{"formula": "NiCo2Si2", "sg": "P3m1", "xc": "DFT (LDA)", "mean atomic volume [Å3/atom]": 11.3}